gaseous TeO2, name: tellurium dioxide | PBE0-D3(BJ)//ωB97X-D3(BJ) (remark: not checked against measurements) | vertical ionization energy 10.92 eV | adiabatic ionisation potential (AIP) 10.65 eV | vertical electron affinity EA_v 2.11 eV | E(neutral) − E(anion) at the anion's equilibrium geometry 2.38 eV
gaseous GaCpMe, name: (cyclopentadienyl)(methyl)gallium | B2GP-PLYP-D3(BJ)//ωB97X-D3(BJ) (remark: not checked against measurements) | vertical ionization energy 6.77 eV | adiabatic ionisation potential (AIP) 5.34 eV | vertical electron affinity EA_v 0.80 eV | adiabatic EA (anion rearranges during geometry optimization) 1.65 eV | E(neutral) − E(anion) at the rearranged anion geometry 2.31 eV
gaseous CdBr2, name: cadmium dibromide | r2SCAN-D4//ωB97X-D3(BJ) (remark: this method's mean absolute error is over its lab check's limit) | vertical ionization energy 9.98 eV
gaseous SiH3O, name: siloxy radical | B2GP-PLYP-D3(BJ)//ωB97X-D3(BJ) (remark: not checked against measurements) | vertical ionization energy 11.51 eV | adiabatic ionization energy (rearranged cation) 6.11 eV | vertical electron affinity EA_v 2.73 eV | E(neutral) − E(anion) at the anion's equilibrium geometry 3.66 eV
gaseous SnCl2I2, name: dichlorodiiodotin | CCSD(T)//ωB97X-D3(BJ) (remark: not checked against measurements) | vertical ionization energy 10.00 eV | adiabatic ionisation potential (AIP) 9.69 eV | electron affinity (adiabatic) 2.65 eV
gaseous ScH2, name: scandium dihydride | B2GP-PLYP-D3(BJ)//ωB97X-D3(BJ) (remark: not checked against measurements) | vertical ionization energy 6.88 eV | vertical electron affinity EA_v 0.58 eV | electron affinity (adiabatic) 0.64 eV | E(neutral) − E(anion) at the anion's equilibrium geometry 0.72 eV
gaseous IrCl(PF3)2, name: chlorobis(trifluorophosphine)iridium | ωB97M-V//ωB97X-D3(BJ) (remark: not checked against measurements) | vertical ionization energy 9.29 eV | adiabatic ionisation potential (AIP) 8.88 eV | vertical electron affinity EA_v 1.69 eV | electron affinity (adiabatic) 2.41 eV | E(neutral) − E(anion) at the anion's equilibrium geometry 3.04 eV
gaseous CH2FO, name: fluoromethoxy radical | CCSD(T)//ωB97X-D3(BJ) (remark: not checked against measurements) | vertical ionization energy 12.39 eV | adiabatic ionization energy (rearranged cation) 7.18 eV | vertical electron affinity EA_v 2.19 eV | E(neutral) − E(anion) at the anion's equilibrium geometry 3.06 eV
gaseous ZnI2, name: zinc diiodide | CCSD(T)//ωB97X-D3(BJ) | vertical ionization energy 9.68 eV
gaseous TiClBr3, name: tribromochlorotitanium | B2GP-PLYP-D3(BJ)//ωB97X-D3(BJ) | vertical ionization energy 10.58 eV
gaseous AsCl2(NEt2), name: dichloro(diethylamino)arsine | PBE0-D3(BJ)//ωB97X-D3(BJ) (remark: not checked against measurements) | vertical ionization energy 8.70 eV | electron affinity (adiabatic) 1.35 eV | E(neutral) − E(anion) at the anion's equilibrium geometry 3.02 eV
gaseous Cu(C2H4), name: (ethylene)copper | r2SCAN-D4//ωB97X-D3(BJ) (remark: not checked against measurements) | vertical ionization energy 6.68 eV | adiabatic ionisation potential (AIP) 6.08 eV | vertical electron affinity EA_v 0.50 eV | adiabatic electron affinity EA_ad (anion fragments into a weakly bound complex) 0.91 eV | VDE (fragmented anion, loosely held together) 1.34 eV
gaseous MgMe, name: methylmagnesium | PBE0-D3(BJ)//ωB97X-D3(BJ) (remark: not checked against measurements) | vertical ionization energy 6.72 eV | adiabatic ionisation potential (AIP) 6.70 eV | vertical electron affinity EA_v 0.74 eV | electron affinity (adiabatic) 0.81 eV | E(neutral) − E(anion) at the anion's equilibrium geometry 0.79 eV
gaseous SnCl(OH), name: chloro(hydroxo)tin | B2GP-PLYP-D3(BJ)//ωB97X-D3(BJ) (remark: not checked against measurements) | vertical ionization energy 10.28 eV | adiabatic ionisation potential (AIP) 9.80 eV | vertical electron affinity EA_v 0.78 eV | electron affinity (adiabatic) 1.02 eV | E(neutral) − E(anion) at the anion's equilibrium geometry 1.15 eV
gaseous Me2S2, name: dimethyl disulfide | r2SCAN-D4//ωB97X-D3(BJ) (remark: this method's mean absolute error is over its lab check's limit) | vertical ionization energy 8.66 eV | electron affinity (adiabatic) 0.26 eV
gaseous ZnPh, name: phenylzinc | r2SCAN-D4//ωB97X-D3(BJ) (remark: not checked against measurements) | vertical ionization energy 7.32 eV | adiabatic ionisation potential (AIP) 7.18 eV | vertical electron affinity EA_v 0.95 eV | electron affinity (adiabatic) 1.07 eV | E(neutral) − E(anion) at the anion's equilibrium geometry 1.23 eV
gaseous AgCp, name: (cyclopentadienyl)silver | PBE0-D3(BJ)//ωB97X-D3(BJ) (remark: not checked against measurements) | vertical ionization energy 7.41 eV | adiabatic ionisation potential (AIP) 7.13 eV | vertical electron affinity EA_v 1.14 eV | electron affinity (adiabatic) 1.27 eV | E(neutral) − E(anion) at the anion's equilibrium geometry 1.49 eV
gaseous MnOBr2, name: dibromooxomanganese | B2GP-PLYP-D3(BJ)//ωB97X-D3(BJ) (remark: not checked against measurements; spin-contaminated; an electronic state is unsure) | vertical ionization energy 11.01 eV
gaseous SiF(NCO), name: fluoro(isocyanato)silicon | r2SCAN-D4//ωB97X-D3(BJ) (remark: not checked against measurements) | vertical ionization energy 9.93 eV | adiabatic ionisation potential (AIP) 9.51 eV | vertical electron affinity EA_v 0.75 eV | electron affinity (adiabatic) 0.96 eV | E(neutral) − E(anion) at the anion's equilibrium geometry 1.18 eV
gaseous CoOF, name: fluorooxocobalt | r2SCAN-D4//ωB97X-D3(BJ) (remark: not checked against measurements; the double hybrid and the other functionals disagree) | vertical ionization energy 11.52 eV
gaseous P(vinyl)3, name: trivinylphosphine | B2GP-PLYP-D3(BJ)//ωB97X-D3(BJ) (remark: not checked against measurements) | vertical ionization energy 8.20 eV | adiabatic ionisation potential (AIP) 7.53 eV
gaseous TeI4, name: tellurium tetraiodide | ωB97M-V//ωB97X-D3(BJ) (remark: not checked against measurements) | vertical ionization energy 8.30 eV | adiabatic ionization energy (rearranged cation) 7.87 eV | electron affinity (adiabatic) 3.63 eV
gaseous IrF(CO), name: carbonylfluoroiridium | r2SCAN-D4//ωB97X-D3(BJ) (remark: not checked against measurements) | vertical ionization energy 10.09 eV | adiabatic ionisation potential (AIP) 9.70 eV | vertical electron affinity EA_v 2.88 eV | electron affinity (adiabatic) 3.07 eV | E(neutral) − E(anion) at the anion's equilibrium geometry 3.17 eV
gaseous B2Br4, name: diboron tetrabromide | PBE0-D3(BJ)//ωB97X-D3(BJ) | vertical ionization energy 9.71 eV | adiabatic ionisation potential (AIP) 9.29 eV